DFT results

Al5Y in P4/mmm / MACE-MPA-0 (machine-learned potential) (remark: without LO-TO splitting) / ω_max(Γ) 310 cm⁻¹
A15 Nb3Au, (111) biaxial strain, ε = +1.5% / PET-OMat-S (machine-learned potential) (remark: without LO-TO splitting) / ω_max(Γ) 237 cm⁻¹